When ordered InP0.2As0.4Sb0.4 in R3m is calculated with PET-OMat-S (machine-learned potential) (remark: without LO-TO splitting), the ω_max(Γ) is 284 cm⁻¹.
We ran PET-OMat-S (machine-learned potential) on intermetallic SrZrAl8 in C2/m (remark: without LO-TO splitting) and found that its ω_max(Γ) is 337 cm⁻¹.
When ordered Sr2AlTa0.5Nb0.5O6 in I4/mmm is calculated with r2SCAN+rVV10 (remark: without LO-TO splitting), the ω_max(Γ) is 979 cm⁻¹.
We ran PET-OMAD-S (machine-learned potential) on ordered Ta0.8Nb0.2C in I4/mmm (remark: without LO-TO splitting) and found that its ω_max(Γ) is 648 cm⁻¹.